Calculated properties

formula & space group & method & result \\
\hline
FePd$_4$CuGa$_2$ & P4/mmm & r2SCAN meta-GGA & electrons per atom (filled shells, Ga 4s) 1.2; band centre from the Fermi level (filled shells, Ga 4s) -7.33 eV; electrons per atom (filled shells, Ga 4p) 2.4; band centre from the Fermi level (filled shells, Ga 4p) -3.92 eV \\
Tl4La3PuS8 & R-3m & r²SCAN+rVV10 & electrons per atom (filled shells, Pu 6d) 2.0; electrons per atom (filled shells, Pu 5f) 5.3; band centre from the valence band top (filled shells, Pu 5f) -0.59 eV; electrons per atom (filled shells, S 3p) 4.6; band centre from the valence band top (filled shells, S 3p) -2.58 eV \\
Ba2SrAs & R3m & r²SCAN+rVV10 & electrons per atom (filled shells, Ba 5p) 6.0; band centre from the Fermi level (filled shells, Ba 5p) -13.97 eV; electrons per atom (filled shells, As 4s) 1.8; band centre from the Fermi level (filled shells, As 4s) -9.47 eV; electrons per atom (filled shells, As 4p) 5.0; band centre from the Fermi level (filled shells, As 4p) -1.57 eV \\
LaPtCuSn$_2$ & P2$_1$/m & r2SCAN meta-GGA & electrons per atom (filled shells, La 5d) 2.1; band centre from the Fermi level (filled shells, La 5d) -2.36 eV; electrons per atom (filled shells, La 4f) 0.2; band centre from the Fermi level (filled shells, La 4f) -1.66 eV; electrons per atom (filled shells, Pt 5d) 9.0; band centre from the Fermi level (filled shells, Pt 5d) -3.76 eV \\
C14 Laves phase HoRe$_2$ & - & r2SCAN meta-GGA & electrons per atom (filled shells, Ho 5d) 2.2; band centre from the Fermi level (filled shells, Ho 5d) -2.38 eV; electrons per atom (filled shells, Re 5d) 5.9; band centre from the Fermi level (filled shells, Re 5d) -2.79 eV \\
EuFeOSe & P4/nmm & r2SCAN meta-GGA & electrons per atom (filled shells, Eu 5d) 1.2; band centre from the Fermi level (filled shells, Eu 5d) -3.71 eV; electrons per atom (filled shells, Eu 4f) 6.4; band centre from the Fermi level (filled shells, Eu 4f) -0.87 eV; electrons per atom (filled shells, Fe 3d) 6.6; band centre from the Fermi level (filled shells, Fe 3d) -2.91 eV \\
Pd5InBi2 & I4/mmm & r2SCAN meta-GGA & electrons per atom (filled shells, Bi 6s) 1.8; band centre from the Fermi level (filled shells, Bi 6s) -10.76 eV; electrons per atom (filled shells, Bi 6p) 3.0; band centre from the Fermi level (filled shells, Bi 6p) -3.70 eV \\
MoMnGaC & P63mc & r2SCAN meta-GGA & electrons per atom (filled shells, Mo 4d) 5.2; band centre from the Fermi level (filled shells, Mo 4d) -3.66 eV; electrons per atom (filled shells, Mn 3d) 5.6; band centre from the Fermi level (filled shells, Mn 3d) -3.05 eV; electrons per atom (filled shells, Ga 4s) 1.1; band centre from the Fermi level (filled shells, Ga 4s) -7.02 eV \\
Y$_2$Ir$_4$AlGe$_3$ & P$\bar{4}$m2 & r2SCAN meta-GGA & electrons per atom (filled shells, Ge 4s) 1.3; band centre from the Fermi level (filled shells, Ge 4s) -9.83 eV; electrons per atom (filled shells, Ge 4p) 2.9; band centre from the Fermi level (filled shells, Ge 4p) -4.29 eV \\
K$_2$NaBiCl$_6$ & P2$_1$/c & r²SCAN+rVV10 & electrons per atom (filled shells, K 3p) 6.0; band centre from the valence band top (filled shells, K 3p) -11.43 eV; electrons per atom (filled shells, Bi 6s) 2.0; band centre from the valence band top (filled shells, Bi 6s) -8.54 eV; electrons per atom (filled shells, Bi 6p) 1.8; electrons per atom (filled shells, Cl 3p) 5.6 \\
Ca3Rh2Au & P4/mmm & r2SCAN meta-GGA & electrons per atom (filled shells, Rh 4d) 9.0; band centre from the Fermi level (filled shells, Rh 4d) -1.47 eV; electrons per atom (filled shells, Au 5d) 9.9; band centre from the Fermi level (filled shells, Au 5d) -4.60 eV \\
Fe3SnGe & R-3m & r2SCAN meta-GGA & electrons per atom (filled shells, Ge 4s) 1.6; band centre from the Fermi level (filled shells, Ge 4s) -9.24 eV; electrons per atom (filled shells, Ge 4p) 3.1; band centre from the Fermi level (filled shells, Ge 4p) -3.87 eV \\
YSc$_3$Zr$_2$N$_6$ & C2/m & r2SCAN meta-GGA & electrons per atom (filled shells, N 2p) 4.2; band centre from the Fermi level (filled shells, N 2p) -4.26 eV \\
Y$_2$Ir$_5$GaB$_2$ & P4/mbm & r2SCAN meta-GGA & electrons per atom (filled shells, Y 4d) 2.2; band centre from the Fermi level (filled shells, Y 4d) -3.60 eV; electrons per atom (filled shells, Ir 5d) 7.9; band centre from the Fermi level (filled shells, Ir 5d) -3.36 eV; electrons per atom (filled shells, Ga 4s) 1.1; band centre from the Fermi level (filled shells, Ga 4s) -7.62 eV \\
Ta$_3$Zn$_3$N & Fd$\bar{3}$m & r2SCAN meta-GGA & electrons per atom (filled shells, Ta 5d) 4.1; band centre from the Fermi level (filled shells, Ta 5d) -2.73 eV; electrons per atom (filled shells, Zn 3d) 9.9; band centre from the Fermi level (filled shells, Zn 3d) -7.66 eV; electrons per atom (filled shells, N 2p) 4.1; band centre from the Fermi level (filled shells, N 2p) -6.62 eV \\
LiPt7 & Fm-3m & r2SCAN meta-GGA & electrons per atom (filled shells, Pt 5d) 8.9; band centre from the Fermi level (filled shells, Pt 5d) -3.47 eV \\
Ag5ZnGa4 & C2/m & r2SCAN meta-GGA & electrons per atom (filled shells, Ga 4p) 2.4; band centre from the Fermi level (filled shells, Ga 4p) -3.65 eV \\
Ta$_3$V$_3$Pt$_2$ & R32 & r2SCAN meta-GGA & electrons per atom (filled shells, Ta 5d) 4.1; band centre from the Fermi level (filled shells, Ta 5d) -2.65 eV; electrons per atom (filled shells, V 3d) 3.9; band centre from the Fermi level (filled shells, V 3d) -1.71 eV; electrons per atom (filled shells, Pt 5d) 8.7; band centre from the Fermi level (filled shells, Pt 5d) -4.75 eV \\
Cs$_2$BaPbSb$_2$ & Pmc2$_1$ & r²SCAN+rVV10 & electrons per atom (filled shells, Pb 6p) 2.5; electrons per atom (filled shells, Sb 5s) 1.7; band centre from the valence band top (filled shells, Sb 5s) -8.17 eV; electrons per atom (filled shells, Sb 5p) 4.3; band centre from the valence band top (filled shells, Sb 5p) -1.32 eV \\
LuScNi4 & F-43m & r2SCAN meta-GGA & electrons per atom (filled shells, Lu 5d) 2.5; band centre from the Fermi level (filled shells, Lu 5d) -2.79 eV; electrons per atom (filled shells, Lu 4f) 14; band centre from the Fermi level (filled shells, Lu 4f) -4.57 eV; electrons per atom (filled shells, Sc 3d) 1.9; band centre from the Fermi level (filled shells, Sc 3d) -2.36 eV \\
KTeO$_2$Br & P2$_1$/m & r2SCAN meta-GGA & electrons per atom (filled shells, Br 4p) 5.7; band centre from the valence band top (filled shells, Br 4p) -0.65 eV; electrons per atom (filled shells, O 2p) 5.0; band centre from the valence band top (filled shells, O 2p) -3.01 eV \\
SrLa$_2$Ga$_6$ & P6/mmm & r2SCAN meta-GGA & electrons per atom (filled shells, Ga 4p) 2.3; band centre from the Fermi level (filled shells, Ga 4p) -2.21 eV \\
Sc$_2$ZrCu$_3$ & Cmmm & r2SCAN meta-GGA & electrons per atom (filled shells, Sc 3d) 1.9; band centre from the Fermi level (filled shells, Sc 3d) -1.94 eV; electrons per atom (filled shells, Zr 4d) 3.3; band centre from the Fermi level (filled shells, Zr 4d) -2.02 eV; electrons per atom (filled shells, Cu 3d) 9.7; band centre from the Fermi level (filled shells, Cu 3d) -3.39 eV \\
CaGa$_3$Al$_4$ & P4/mmm & r2SCAN meta-GGA & electrons per atom (filled shells, Ga 4s) 1.0; band centre from the Fermi level (filled shells, Ga 4s) -7.49 eV; electrons per atom (filled shells, Ga 4p) 2.6; band centre from the Fermi level (filled shells, Ga 4p) -3.70 eV; electrons per atom (filled shells, Al 3p) 2.0; band centre from the Fermi level (filled shells, Al 3p) -4.36 eV \\
Cs$_2$TlZn$_2$F$_7$ & I4/mmm & r2SCAN meta-GGA & electrons per atom (filled shells, Cs 5p) 5.9; band centre from the valence band top (filled shells, Cs 5p) -6.25 eV; electrons per atom (filled shells, Tl 6s) 1.9; band centre from the valence band top (filled shells, Tl 6s) -1.68 eV; electrons per atom (filled shells, Tl 6p) 0.5; band centre from the valence band top (filled shells, Tl 6p) -3.23 eV \\
Sr$_8$Pd$_3$In$_4$N$_5$ & Immm & r2SCAN meta-GGA & electrons per atom (filled shells, N 2p) 4.6; band centre from the Fermi level (filled shells, N 2p) -2.12 eV \\
FrPdF$_5$ & Imma & r2SCAN meta-GGA & electrons per atom (filled shells, Pd 4d) 7.5; band centre from the valence band top (filled shells, Pd 4d) -3.58 eV; electrons per atom (filled shells, F 2p) 5.6; band centre from the valence band top (filled shells, F 2p) -2.60 eV \\
ScMgCo & I4mm & r2SCAN meta-GGA & electrons per atom (filled shells, Sc 3d) 2.1; band centre from the Fermi level (filled shells, Sc 3d) -1.39 eV; electrons per atom (filled shells, Co 3d) 8.0; band centre from the Fermi level (filled shells, Co 3d) -1.68 eV \\
magnesium orthotellurate & R$\bar{3}$ & r2SCAN meta-GGA & electrons per atom (filled shells, Te 5s) 0.6; band centre from the valence band top (filled shells, Te 5s) -8.86 eV; electrons per atom (filled shells, Te 5p) 1.2; band centre from the valence band top (filled shells, Te 5p) -5.00 eV; electrons per atom (filled shells, O 2p) 5.3; band centre from the valence band top (filled shells, O 2p) -2.03 eV \\
LaCu2Al10 & Fmmm & r2SCAN meta-GGA & electrons per atom (filled shells, Al 3p) 2.1; band centre from the Fermi level (filled shells, Al 3p) -4.18 eV \\
C5H3CdN5O2 & P21/c & r²SCAN+rVV10 & electrons per atom (filled shells, Cd 4d) 10; band centre from the valence band top (filled shells, Cd 4d) -6.58 eV; electrons per atom (filled shells, C 2p) 2.4; band centre from the valence band top (filled shells, C 2p) -5.61 eV; electrons per atom (filled shells, O 2p) 4.8; band centre from the valence band top (filled shells, O 2p) -3.68 eV \\
CaMgAu$_2$Ga & I$\bar{4}$m2 & r2SCAN meta-GGA & electrons per atom (filled shells, Au 5d) 9.7; band centre from the Fermi level (filled shells, Au 5d) -5.11 eV; electrons per atom (filled shells, Ga 4s) 1.6; band centre from the Fermi level (filled shells, Ga 4s) -6.32 eV; electrons per atom (filled shells, Ga 4p) 2.9; band centre from the Fermi level (filled shells, Ga 4p) -3.14 eV \\